Calculated properties

formula  case  theory  remark  result
a-InGaZnO4 (cooling rate 3 K/ps)  Zn atom (bonded to 4 O; to 5 O without the defect; 2.32 Å from the defect) at an O vacancy (charge +2; the missing O was bonded to 2 Ga and 2 Zn; nearest metals Ga at 2.1 Å, Zn at 2.2 Å, Zn at 2.3 Å, Ga at 2.3 Å and In at 3.4 Å)  HSE06 on r²SCAN geometries  such values missed their lab check; a learned potential made the glass; the sign means little, as η is near 1  ⁶⁷Zn NMR quadrupolar coupling parameter C_Q -17.2 MHz
amorphous SiO2 surface bearing 4.1 OH groups per nm²  reaction Ru(tmm)(CO)3 → Ru(tmm)(CO)2* + CO (Ru(tmm)(CO)3 = tricarbonyl(trimethylenemethane)ruthenium) at a full inhibitor layer of trimethoxy(phenyl)silane (bound by SiPh(OMe)3 + H* → SiC8H11O2* + CH4O; 2.1 per nm²), 1.45 nm² of surface per supercell  ωB97M-V//r²SCAN+rVV10  not checked against measurements; one patch of a glass that a learned potential made; the slab has a lower form  ETS relative to the separated reactants 1.45 eV; ETS − EIS, with the adsorbed state as initial state (IS) 2.18 eV; shift of the transition-state energy by the inhibitor, inhibited less uninhibited surface, each at its best site 0.61 eV; reaction energy from the separated reactants to the adsorbed products 1.03 eV; reaction energy including product desorption, relative to the separated reactants 1.22 eV